{"compound": "the reaction RhCl(CO)2* + Si* → Rh(CO)2* + SiCl* on Rh(111)", "method": "optB88-vdW//rev-vdW-DF2", "remark": "this method puts whole depositions too far uphill", "reaction energy E_rxn, non-interacting separate adsorbates [eV]": -0.26}
{"compound": "polar orthorhombic (Pca21) Hf0.5Zr0.5O2 with Ce on 6.25% of the cation sites", "system": "(111) film at 0% biaxial strain, one quasi-random Hf15Zr15Ce2O64 cell", "method": "r2SCAN+rVV10", "ECN(O)": 3.4, "average bond length of O [angstrom]": 2.146}
{"compound": "an O vacancy holding one H in amorphous In-Ga-Zn oxide (In:Ga:Zn = 2:3:1)", "system": "charge +1, with H bonded to Ga at 1.67 Å, In at 1.82 Å, and 2.62 Å from the nearest O", "method": "r2SCAN meta-GGA", "remark": "a learned potential made the glass; this method's wavenumbers just missed their lab check", "highest H vibrational frequency in the harmonic approximation [cm-1]": 1856, "Bader atomic charge of H [e]": -0.45}
{"compound": "low-density a-InGaZnO4 model with ρ = 4.75 g·cm⁻³", "system": "O atom (neighbours Ga at 1.85 Å (which has 3 O), Ga at 1.88 Å (4 O), In at 2.16 Å (5 O); 3.07 Å from the defect) at an O vacancy (charge +1; the missing O was bonded to 1 In and 2 Ga; nearest metals Ga at 1.9 Å, In at 2.2 Å, Ga at 2.6 Å, Zn at 3.2 Å and Zn at 3.3 Å)", "method": "r2SCAN meta-GGA", "remark": "not checked against measurements; a learned potential made the glass; this form is never the stable one in HSE06", "¹⁷O isotropic hfcc [MHz]": -63.2, "smallest-magnitude principal component of the oxygen-17 hyperfine interaction [MHz]": -54.6, "¹⁷O hyperfine tensor eigenvalue of second-largest magnitude [MHz]": -54.8, "¹⁷O hyperfine coupling Azz (largest-magnitude principal value) [MHz]": -80.1}
{"compound": "single Sn atom on free-standing pristine h-BN monolayer", "method": "rev-vdW-DF2 on r2SCAN+rVV10 geometries", "remark": "the same calculation in r2SCAN+rVV10 missed its lab check", "binding energy at the global-minimum site with respect to the free atom, positive if bound [eV]": 0.52, "transition-state energy for penetration relative to the free atom [eV]": 7.88}
{"compound": "amorphous In2O3", "system": "O atom (bonded to 4 In; 3.28 Å from the defect) at interstitial H (charge -1; as a hydroxyl; nearest metals In at 2.5 Å, In at 2.5 Å, In at 2.6 Å, In at 2.8 Å and In at 2.8 Å)", "method": "HSE06 on r2SCAN geometries", "remark": "such values missed their lab check; a learned potential made the glass; it may ionize in a larger cell; metals trap two of the electrons, and in HSE06 such forms are almost never as stable as charge +1; includes a lasting rearrangement of the glass", "¹⁷O C_Q [MHz]": -2.25}
{"compound": "extra carbon atom in an interstitial position near the SiO2/SiC(11-20) boundary (4H polytype)", "system": "0.9 Å into the 4H-SiC from interface 1, bonded to 1 C + 2 Si at charge +2, bonded to 1 C + 3 Si at charge -2", "method": "HSE06 hybrid DFT", "remark": "one site in one model; a lower state of another sort isn't counted; the defect moves or rebonds away from this site; this method missed its lab check", "ε(+1/0) − E_VBM, 4H-SiC [eV]": 0.77, "+1/0 transition level below the CBM of 4H-SiC [eV]": 2.37, "+1/0 trap level above the valence band edge of amorphous SiO2 [eV]": 3.17, "thermodynamic transition level (+1/0), energy below the conduction band minimum of amorphous SiO2 [eV]": 4.30}
{"compound": "Tc–Ta pair (neutral atoms, isolated)", "system": "collision: head-on, energy: CM frame, electronic state: lowest found", "method": "scalar-relativistic ωB97M-V", "remark": "not checked against measurements; lacks spin-orbit coupling, which matters here", "distance of closest approach r0 at E = 1 eV [angstrom]": 1.641, "distance of closest approach r0 at E = 3 eV [angstrom]": 1.596, "distance of closest approach r0 at E = 10 eV [angstrom]": 1.496, "distance of closest approach r0 at E = 30 eV [angstrom]": 1.349, "distance of closest approach r0 at E = 100 eV [angstrom]": 1.140}
{"compound": "fluorine adatom on the (0001) surface of ruthenium", "method": "detailed balance with unit sticking on r2SCAN+rVV10//rev-vdW-DF2", "remark": "the same calculation in rev-vdW-DF2 missed its lab check on binding energies", "log10 of the rate constant for desorption in s⁻¹ at 200 °C": -30.1, "log10 of the rate constant for desorption in s⁻¹ at 300 °C": -22.4, "log10 of the rate constant for desorption in s⁻¹ at 400 °C": -17.0}
{"compound": "gas-phase reaction Be(OtBu)2 → Be(OH)(OtBu) + Me2C=CH2", "method": "transition-state theory on r2SCAN-D4//PBE0-D3(BJ)", "remark": "not checked against measurements", "base-10 logarithm of the high-pressure limiting rate constant (in s⁻¹) at 200 °C": -12.3, "base-10 logarithm of the high-pressure limiting rate constant (in s⁻¹) at 300 °C": -7.7, "base-10 logarithm of the high-pressure limiting rate constant (in s⁻¹) at 400 °C": -4.4}
{"compound": "gaseous CH3CH2CH2S", "method": "ωB97M-V//ωB97X-D3(BJ)", "remark": "not checked against measurements", "adiabatic electron affinity (AEA) [eV]": 1.91}
{"compound": "alpha-quartz SiO2", "space_group": "P3221", "system": "Ge on Si's site, charge 0", "method": "r2SCAN meta-GGA", "average partial charge from Bader analysis of 4 oxygen atoms 1.7 Å away from the defect center [e]": -1.46, "average partial charge from Bader analysis of 4 silicon atoms 3.1 Å away from the defect center [e]": 3.25, "average partial charge from Bader analysis of 4 oxygen atoms 3.5 Å away from the defect center [e]": -1.63, "average partial charge from Bader analysis of 2 oxygen atoms 3.6 Å away from the defect center [e]": -1.63, "O Bader charge (one atom, 4.0 Å from the defect center) [e]": -1.63, "Si Bader charge (one atom, 4.9 Å from the defect center) [e]": 3.26}
{"compound": "amorphous oxide with a metal composition of In:Ga:Zn = 2:1:2", "system": "O atom (neighbours Ga at 1.90 Å (which has 3 O), In at 2.21 Å (5 O), In at 2.35 Å (6 O), In at 2.41 Å (6 O); 2.64 Å from the defect) at interstitial H (charge -1; as H on metal; nearest metals Ga at 1.6 Å, Ga at 2.1 Å, Zn at 2.9 Å, Ga at 3.2 Å and Ga at 3.2 Å)", "method": "LAK ΔSCF on r2SCAN geometries", "remark": "not checked against measurements; a learned potential made the glass; usually not the lowest form at this charge; without the cell's charged background, about 0.2 eV higher per unit of positive charge", "core-electron binding energy shift ΔCEBE of O 1s from the O mean in the defect-free film [eV]": -0.11}
{"compound": "NiSi2", "space_group": "Fm-3m", "system": "Al on Si's site", "method": "r2SCAN + defect scattering theory", "remark": "not checked against measurements; the real crystal may never be dilute in its defects", "residual resistivity per atomic percent in the dilute limit [μΩ cm per at.%]": 1.90}
{"compound": "AlCl3 adsorbed on the clean α-Al2O3(0001) surface", "system": "0.73 intact molecules per nm²", "method": "ωB97M-V//r2SCAN+rVV10", "remark": "not checked against measurements; counts from the monomer, though the vapour can be largely dimers", "adsorbate binding energy Eb (more negative = stronger binding) [eV]": -5.67}
{"compound": "non-crystalline In-Ga oxide of metal composition In:Ga = 3:1", "system": "In atom (neighbours O at 2.17, 2.24, 2.24, 2.24 and 2.31 Å; nearest metal Ga at 2.96 Å; 1.95 Å from the defect) with the most spin in its sphere at an O vacancy holding one H (charge 0; as H on metal; the missing O was bonded to 4 In; nearest metals In at 1.9 Å, In at 2.0 Å, In at 2.4 Å, In at 3.8 Å and In at 3.8 Å)", "method": "r2SCAN meta-GGA", "remark": "not checked against measurements; a learned potential made the glass; it may ionize in a larger cell; this method's Ga and In couplings were 30 to 70% too small in two measured radicals; the isotropic part lacks core polarization; this form is never the stable one in HSE06", "isotropic ¹¹⁵In HFCC [MHz]": 3933, "¹¹⁵In hyperfine interaction along the principal axis of weakest coupling [MHz]": 3871, "middle eigenvalue of the In-115 hyperfine matrix (ordered by magnitude) [MHz]": 3873, "principal value of A(¹¹⁵In) with the largest magnitude [MHz]": 4055}
{"compound": "beta-trisilicon tetranitride", "space_group": "P63/m, hexagonal", "system": "substitutional rhodium impurity at the silicon site, total magnetic moment 3 μB for q = -2 and 2 μB for q = -3, metastable configuration at q = -3", "method": "r2SCAN meta-GGA", "remark": "a lower electronic state was found; one charge is never the lowest (negative U); such energies were too low in their lab check", "vertical excitation energy from the defect level to the CBM, initial charge state -3 [eV]": 2.44, "vertical transition energy for radiative hole capture, initial charge state -3 [eV]": 2.55, "vertical optical ionization energy, hole to the valence band, initial charge state -2 [eV]": 4.95}
{"compound": "gas-phase reaction BMe2(CH2Ph) → BMe2 + CH2Ph", "method": "r2SCAN-D4//PBE0-D3(BJ)", "remark": "not checked against measurements", "bond dissociation enthalpy, ΔH_298 [kJ/mol]": 342.4}
{"compound": "cubic rhodium monosilicide", "space_group": "P213, cubic", "system": "freestanding NW (wire axis ∥ [100], D = 0.46 nm), periodic Rh3Si3 cell of 6 atoms, current parallel to the wire, at 300 K", "method": "r2SCAN meta-GGA", "remark": "not checked against measurements; partly reconstructed from the ideal cut", "conductance in the ballistic limit [G₀]": 3.00, "ballistic conductance normalised to cross-sectional area [×10¹⁵ S/m²]": 1.41, "ratio of ballistic conductance per cross-sectional area to that of the bulk": 14.8, "conductivity relative to bulk at the same constant relaxation time": 30.0}
{"compound": "4H-carborundum", "space_group": "P63mc, hexagonal", "system": "complex of a substitutional magnesium impurity at the silicon site and a carbon antisite on the silicon site, 4H polytype, charge 0, C1 but nearly Cs symmetry, local vibrational mode: the 3rd highest of 4, mostly of atoms other than the defect's C, in a phonon gap", "method": "r2SCAN meta-GGA", "remark": "the ground state's spin is unsure", "mode KE fraction on C at 1.56 Å from the defect C (maximum over 2 such atoms)": 0.25, "fraction of the mode's kinetic energy on a C atom 1.56 Å from the defect C (smaller fraction of 2 such atoms)": 0.24, "kinetic energy distribution (KED) fraction for one carbon atom in the vicinity of the defect": 0.19}
{"compound": "Si(111) with a full monolayer of H, one bound to each top Si atom", "system": "surface Si atom (bonded to 4 Si, and to Ru of the adsorbate; 0.8 Å below the adsorbate-free surface's top heavy atom) beside reacted RuO4 (split into Ru (on Si), 2 × OH (with H from the slab, on Si) and 2 × O (on Si)), adsorbed at an areal density of 0.87/nm²", "method": "PBEsol ΔSCF on r2SCAN+rVV10 geometries", "remark": "its lab check passed, but had no case like this; other products may be lower", "Si 2p3/2 binding energy (referenced to the vacuum level of the adsorbate-free surface, calibrated to one measured line) [eV]": 103.59, "Si 2p3/2 chemical shift referenced to the substrate's own Si 2p3/2 line [eV]": -0.54}
{"compound": "amorphous In-Ga oxide (In:Ga = 1:5)", "system": "O atom (bonded to 1 In and 2 Ga; 3.74 Å from the defect) at interstitial H (charge +1; as a hydroxyl; nearest metals Ga at 2.5 Å, Ga at 2.5 Å, Ga at 2.7 Å, Ga at 2.8 Å and Ga at 3.1 Å)", "method": "HSE06 on r2SCAN geometries", "remark": "such values missed their lab check; a learned potential made the glass", "¹⁷O C_Q [MHz]": -4.89}
{"compound": "rutile germanium(IV) oxide", "system": "substitutional nitrogen impurity at the oxygen site, charge-state-specific ground-state geometry", "method": "r2SCAN meta-GGA", "remark": "not checked against measurements", "Ω_rel at q = 0 [Å^3]": 2.1}
{"compound": "S substituting for Al at the (211) twin boundary in θ-CuAl2", "system": "1.36 solute atoms per nm²", "method": "r2SCAN meta-GGA", "remark": "may include another fault beside the boundary", "minimum S-Cu distance [angstrom]": 2.34, "minimum S-Al distance [angstrom]": 2.37, "Δδn (normal expansion, relative to clean GB) [angstrom]": 0.04}
{"compound": "alpha-germanium(II) selenide", "space_group": "Pnma, orthorhombic", "system": "oxygen at an interstitial site, each chemical potential set to the energy per atom of the pure element", "method": "r2SCAN+rVV10 with HSE06 band edges", "remark": "a lower state may be missing; not checked against measurements", "defect formation energy at mid-gap [eV]": -1.46, "lowest-formation-energy charge state at midgap [e]": 0.00}
{"compound": "Pt(CH3)(CO) adsorbate on PtSi(011) with Si termination, indexed with axes b < a < c", "method": "rev-vdW-DF2", "remark": "this method missed its lab check; a pose with a barely broken bond is lower; some starts fell apart, so it may be short-lived", "energy of formation from Pt(s), CH4(g), H2O(g) and H2(g) [eV]": 1.84}
{"compound": "monoclinic zirconium(IV) oxide", "system": "gold at an interstitial site, at the lowest point of the migration energy curve", "method": "GGA-PBEsol", "remark": "a rival form or path lies close; not checked against measurements", "V_rel (q = +3, EF = VBM) [Å^3]": 12.9, "trace of the relaxation volume tensor for q = +3, EF at the CBM [Å^3]": 15.7}
{"compound": "the gas-phase dissociative ionization e⁻ + SnH3Br → SnH3⁺ + Br + 2 e⁻", "method": "ωB97M-V//ωB97X-D3(BJ)", "remark": "not checked against measurements", "0 K thermochemical threshold energy [eV]": 10.89}
{"compound": "gas-phase reaction MoO2Br2 + NH3 → MoO2Br(NH2) + HBr", "method": "PBE0-D3(BJ)", "absolute wavenumber of the transition state's imaginary normal mode [cm-1]": 603, "TS N-H bond distance (cleaving bond) [angstrom]": 1.328, "TS Mo-Br bond distance (cleaving bond) [angstrom]": 3.617, "transition-state Br-H bond length (bond being formed) [angstrom]": 1.649, "transition-state Mo-N bond length (bond being formed) [angstrom]": 2.036}
{"compound": "ZnO with 25% cation-site Cd doping in the layered-hexagonal (h-BN-type) phase, layers held planar", "system": "zero stress, one Zn36Cd12O48 special quasirandom structure (SQS)", "method": "HSE06 on r2SCAN+rVV10 geometries", "remark": "not checked against measurements", "ΔEv relative to wurtzite (anion alignment) [eV]": -0.06, "CBO with respect to the wurtzite phase (anion-aligned, positive if higher than in wurtzite) [eV]": 0.03}
{"compound": "the aqueous cleavage of the Si-C bond of Si(OSiH3)3-CH3 (a cluster model of a low-k organosilicate) by HF", "system": "3 further explicit waters, etchant at 1 mol/L, an alternative to the lowest path found, associative path", "method": "LC-ωPBE-D3(BJ)/SMD//B3LYP-D4", "remark": "this method missed its lab check", "Δ‡G at 25 °C (greatest increase from the reactants or any preceding local minimum) [kJ/mol]": 181.3}
{"compound": "[Al(C2H4NO2)(OH)(H2O)3]⁺ cation in water", "system": "octahedral, singlet, ligand bound by 1 amine N and 1 carboxyl O; ligand, in any protonation state: glycinate", "method": "ωB97M-V/SMD//B3LYP-D4 with no outer waters", "Wiberg bond order between aluminum and the coordinated carboxyl oxygen": 0.42, "Al–N(amine) Wiberg bond index": 0.34, "aluminum–hydroxo Wiberg bond order (WBO)": 0.59, "min. Al–O(aqua) Wiberg bond order (WBO)": 0.32, "highest Wiberg bond index (WBI) between Al and a coordinated water molecule": 0.34}